Computed values

- gaseous Zr(MeCp)Me, name: methyl(methylcyclopentadienyl)zirconium: binary-encounter-Bethe (BEB) theory on Hartree-Fock orbitals with an ωB97M-V threshold (remark: not checked against measurements; Hartree-Fock's electronic state may differ from DFT's) Maxwellian EII rate coefficient at kT_e = 2 eV 2.5e-15 m³/s, Maxwellian EII rate coefficient at kT_e = 3 eV 1.1e-14 m³/s, Maxwellian EII rate coefficient at kT_e = 5 eV 4.7e-14 m³/s, Maxwellian EII rate coefficient at kT_e = 10 eV 1.9e-13 m³/s
- a-InGaZnO₄ model prepared by cooling at 270 K/ps, O atom (bonded to 2 In and 2 Ga; 2.87 Å from the defect) at an O vacancy holding one H (charge +1; as H on metal; the missing O was bonded to 1 In and 2 Zn; nearest metals Zn at 1.8 Å, In at 2.2 Å, Zn at 2.3 Å, In at 2.8 Å and Ga at 3.1 Å): HSE06 on r²SCAN geometries (remark: such values missed their lab check; a learned potential made the glass; includes a lasting rearrangement of the glass) ¹⁷O quadrupole coupling constant (C_Q) 3.81 MHz
- gas-phase reaction Si(CH3)3(N(CH3)2) + SiH3NHSiH3 → Si(CH3)3(N(SiH3)2) + HN(CH3)2, second reactant: a molecular model of an imide bridge; surface modeled: silicon nitride: r²SCAN-D4//ωB97X-D3(BJ) (remark: not checked against measurements) ΔH‡(298 K) relative to separated reactants on the singlet surface 98.1 kJ mol⁻¹
- Ni single atom on free-standing 1H-phase MoS₂ monolayer with one Nb dopant occupying one Mo site: RPBE on r²SCAN+rVV10 geometries (remark: the same calculation in r2SCAN+rVV10 missed its lab check) adsorption energy at the most stable site, relative to the isolated atom (positive = bound) 3.09 eV, energy at the most stable site relative to an adatom on the pristine sheet -0.44 eV
- isolated neutral Ne–Cs atom pair, lowest electronic state found, spin-unrestricted: scalar-relativistic r²SCAN (remark: spin-contaminated, so the true ground state's may differ) N_α − N_β at R = 0.6 Å 1
- a-Ga₂O₃, O atom (bonded to 3 Ga at 1.86 to 1.91 Å) (the higher in coupling of 2 such), defect-free, quenched sample 2: r²SCAN with semicore states (remark: such values missed their lab check; a learned potential made the glass) ¹⁷O quadrupole coupling constant (C_Q) 6.03 MHz
- pseudomorphic Zn on bare TaC(100): RPBE (remark: the same calculation in r2SCAN+rVV10 missed its lab check on wetting) formation energy per atom of monolayer 1 relative to the unstrained bulk metal (negative = wetting) 0.36 eV, excess surface energy of the monolayer-covered substrate over the bare substrate, bulk-metal reference 0.58 J/m2, first-layer binding energy per atom with respect to isolated gas-phase atoms (positive if bound) 0.38 eV
- CaCdPb (P6̄2m, hexagonal), r2SCAN structure: HSE06 + Boltzmann transport with a constant mean free path (remark: the same calculation in r2SCAN missed its lab check) apparent Hall density at T = 295 K based on the magnitude of the average R_H 0.319 ×10²² cm⁻³, Hall mobility per nanometre of carrier mean free path (T = 295 K) 3.14 cm² V⁻¹ s⁻¹
- C vacancy near the SiO₂/4H-SiC(0001) and (000-1) interfaces, 0.6 Å into the 4H-SiC from interface 2, the C face, (000-1), of 4H-SiC against SiO2, at a site bonded to 4 Si: TASK (remark: one site in one model; the defect moves or rebonds away from this site; the same calculation in HSE06 missed its lab check) effective correlation energy U_eff at charge state +1 0.49 eV, effective correlation energy U_eff at charge state 0 1.13 eV
- α-quartz SiO₂ (P3₂21, trigonal), Zr_Si-Vac_Si associate, charge -1, spin 1/2, about C1 symmetry, nucleus: Si with 4 O at 1.59 to 1.71 Å, 2.43 Å from the atom with the most spin: r²SCAN on HSE06 geometries (remark: the isotropic part lacks core polarization) ²⁹Si isotropic hyperfine coupling constant 12.5 MHz, anisotropic ²⁹Si hyperfine constant b (A∥ = a + 2b) -0.48 MHz
- bare (111)-oriented copper surface, reacted BBr3 (split into BBr2 (on Cu) and Br (on Cu)), coverage 1.14 per nm²: r²SCAN on r²SCAN+rVV10 geometries (remark: other products may be lower) adsorbate-modified work function 4.83 eV
- interstitial H in amorphous Ga-Zn-O with an Ga/Zn atomic ratio of 1/5: DFT-HSE06 (remark: a learned potential made the glass; not checked against measurements) inter-site standard deviation of the lowest single-step proton migration barrier between O atoms, charge +1 0.28 eV, std. dev. of the lowest single-hop energy barrier over sites, H migration among metal sites, charge state -1 0.33 eV
- bare (110)-oriented tantalum surface, ordered monolayer of the carboxylic acid C19H38O2 (R-COOH → RCOO* + ½ H2, R = octadecyl): rev-vdW-DF2 (remark: not checked against measurements; a small difference, which magnifies errors; at one density or more, a carboxylate has bent over, and binds through its carbon too) ΔE per added molecule (3.72 → 4.35 molecules/nm², ΔE < 0 favorable) -7.6 eV, ΔE per added molecule (4.35 → 5.21 molecules/nm², ΔE < 0 favorable) -2.3 eV
- Si0.5Ge0.5(100)-(2×1), with one H on each dimer atom, then modified (H replaced by F: 4.9 per nm²), recoil ejection of SiF3 from the surface, kick along the outward normal to the group SiF3 as a whole, which has 1 Si-Ge bond to the surface and whose Si lies 0.89 Å below the highest atom, 1.22 nm² cell at 0 K, one trajectory after a recoil of 4.057 eV: r²SCAN molecular dynamics magnetic moment summed over the atomic spheres of the SiF₃ at 17.8 fs 0.00 μ_B, magnetic moment summed over the atomic spheres of the SiF₃ at 37.3 fs 0.00 μ_B, magnetic moment summed over the atomic spheres of the SiF₃ at 59.8 fs 0.00 μ_B, magnetic moment summed over the atomic spheres of the SiF₃ at 91.3 fs 0.30 μ_B, magnetic moment summed over the atomic spheres of the SiF₃ at 133.3 fs 0.40 μ_B
- alpha-Al₂O₃, Fe_Al defect, charge +2, 3 unpaired electrons, no free-carrier scattering, averaged over directions: PBEsol (partly with r²SCAN force constants) + T-matrix and Boltzmann transport (remark: the same calculation in r2SCAN missed its lab check on dopants that give free carriers; the defect's scattering is probably a little low; leaves out scattering by the defect's spin or reorientation) concentration of defects at which the phonon thermal conductivity at 300 K falls by 10% 6.1e+19 cm^-3
- ZB InP, Hᵢ defect, in its lowest form at each charge: DFT-HSE06 lowest principal value of the force dipole tensor at defect charge q = +1, Fermi level at the top of the valence band (positive when it dilates the crystal) 5.1 eV, elastic dipole tensor, middle principal component, q = +1, E_F at VBM, positive if the defect expands the lattice 5.1 eV, highest principal component of the elastic dipole tensor, P_max (charge state +1, Fermi level at the valence band maximum, positive for expansion of the host) 8.4 eV
- 4H-SiC, Vac_Si-Fᵢ associate, 4H polytype, charge -1, spin 1, on the hexagonal site of Si, about Cs symmetry: r²SCAN on HSE06 geometries total spin population on the C atoms 1.85 electrons, total spin population on the F atoms 0.08 electrons, total spin population on the Si atoms 0.07 electrons
- amorphous multicomponent oxide with In, Ga and Zn cations in a mole ratio of 3:1:1, O atom (bonded to 3 In and 1 Zn; 3.40 Å from the defect) at an O vacancy holding one H (charge -1; as H on metal; the missing O was bonded to 2 In and 2 Zn; nearest metals Ga at 1.6 Å, In at 1.6 Å, Zn at 2.1 Å, Ga at 3.2 Å and Zn at 3.4 Å): DFT-r2SCAN (remark: such values missed their lab check; a learned potential made the glass; it may ionize in a larger cell; metals trap two of the electrons, and in HSE06 such forms are almost never as stable as charge +1) ¹⁷O quadrupole coupling constant (C_Q) -1.76 MHz, EFG asymmetry parameter η 0.70
- gas-phase fragmentation of the CBrI₂⁻ anion to I⁻ and neutral CBrI: ωB97M-V//ωB97X-D3(BJ) (remark: not checked against measurements) energy of dissociation at 0 K 1.19 eV
- CoSi₂ (Fm3̄m, cubic), Alᵢ defect: DFT-r2SCAN (remark: not checked against measurements) heat of solution of Al from bulk aluminum 0.95 eV
- amorphous multicomponent oxide with In, Ga and Zn cations in a mole ratio of 3:1:2, O atom (bonded to 1 In, 1 Ga and 1 Zn; 3.71 Å from the defect) at interstitial H (charge +1; as a hydroxyl; nearest metals Zn at 2.5 Å, In at 2.7 Å, Ga at 2.8 Å, Ga at 3.0 Å and In at 3.1 Å): DFT-r2SCAN (remark: not checked against measurements; a learned potential made the glass; the structure isn't a minimum in HSE06; without the cell's charged background, about 0.2 eV higher per unit of positive charge; with the core hole its sign may differ) initial-state O 1s binding energy relative to the average for oxygen in the defect-free film 0.00 eV, initial-state contribution to the O 1s binding energy shift, referenced to the same atom with no defect present 0.08 eV
- HfO2/SiO2 on Si(001) (model 2), Si atom (bonded to 3 Si at 2.37 to 2.42 Å; 0.0 Å from the defect's centre; 0.3 Å into the Si from the Si/SiO2 interface at the channel's lower face) at a Si dangling bond (backed by three Si) (charge -1; 0.3 Å into the Si from the Si/SiO2 interface at the channel's lower face) in a stack: DFT-HSE06 (remark: one small model of the interface) q_Si (IAO, ground state) -0.31 e
- tetragonal polymorph of HfO₂ (P42/nmc) with titanium replacing 6.25% of the host cations, clamped to the polar phase's (111) plane at +1% biaxial strain, in its own lowest orientation, one quasi-random Hf30Ti2O64 cell: DFT (LDA) (remark: the same calculation in r2SCAN+rVV10 missed its lab check; the tetragonal cell is distorted, and is tetragonal only on average) average clamped static dielectric constant 46.1, static ε^S_33 in the film frame, fourfold axis at ~55° to the film normal 42.9, lowest principal clamped static permittivity ε^S 19.5, intermediate principal static dielectric constant at constant strain 55.4, highest principal component of the static clamped-strain permittivity 63.3
- rutile cell of 8 TiO₂ formula units with substitution of 1 Nd for Ti and 1 F for O, lowest arrangement found, stress-free, space group P1: r²SCAN+rVV10 (remark: not checked against measurements; the rutile cell is partly reconstructed) mean bond distance around Ti 1.920 angstrom, shortest bond distance involving titanium 1.776 angstrom, effective coordination number of Ti 5.3, Δr_max(Ti) from the ideal site 0.53 angstrom, mean bond distance around Nd 2.340 angstrom, shortest bond distance involving neodymium 2.261 angstrom
- ZrSiO4 (I41/amd), interstitial H, charge -1: DFT-r2SCAN (remark: such values missed their lab check; the frozen core may make Si's shifts 10 to 20% too large) initial-state Si 2p core-level binding-energy shift relative to the perfect crystal, averaged over 2 atoms 1.6 Å from the defect center -0.31 eV
- gaseous Si(OH)(OEt)3, name: triethoxy(hydroxy)silane: binary-encounter-Bethe (BEB) theory on Hartree-Fock orbitals with an ωB97M-V threshold (remark: not checked against measurements) total electron-impact ionization cross section at the peak 23.8 Å², electron impact energy at maximum σ_ion 85 eV
- dissociation of adsorbed cyclo[C(C(CH₂)₂)CH(O)CHC(CH)CHCH] into cyclo[C(C(CH₂)₂)CH(O)CHC(C)CHCH]* and H* on Ru(0001): rev-vdW-DF2 (remark: not checked against measurements) surface reaction energy ΔE, each adsorbate in its own cell -0.26 eV
- abstraction reaction ScCl₃ + SiCl₃ → ScCl₂ + SiCl₄ in the gas phase: PBE0-D3(BJ) on a saddle from the learned potential OrbMol-v2 (remark: not checked against measurements; DFT didn't confirm this saddle) doublet transition-state energy without ZPE, relative to the free reactants -34.5 kJ mol⁻¹
- SiCl2N(C(CH3)(NCH(CH3)2))(CH(CH3)2) adsorbed on Ni-terminated δ-Ni2Si(100) (axes b < a < c): rev-vdW-DF2 (remark: this method missed its lab check) formation energy with respect to gaseous CH₄, NH₃, SiH₄, HCl and H₂ 2.23 eV
- Si_Al substitution at the Σ3 (111)[11̄0] STGB in CsCl-type NiAl, 1.76 solute atoms per nm²: DFT-PBEsol (remark: not checked against measurements) segregation energy relative to the equivalent site in bulk NiAl (negative if bound), most stable site -0.15 eV
- aqueous equilibrium [Fe(CN)5(H2O)]³⁻ + CN⁻ ⇌ [Fe(CN)6]⁴⁻ + H2O, ligand, in any protonation state: cyanide: r²SCAN-D4/SMD//B3LYP-D4 with 12 explicit outer waters (remark: the same calculation in ωB97M-V/SMD missed its lab check; the method's mean absolute error on like measurements is 1.9 log units; a species may have a lower form) log10 of the association constant at 25 °C 10.2
- Mo((CH3)3CN)2(N(CH3)2)2 adsorbed on Mo/N-terminated β-Mo2N(001): rev-vdW-DF2 (remark: this method missed its lab check on binding energies) harmonic ΔG_ads at 200 °C, 10 Pa -3.45 eV, harmonic ΔG_ads at 300 °C, 10 Pa -3.02 eV, harmonic ΔG_ads at 400 °C, 10 Pa -2.60 eV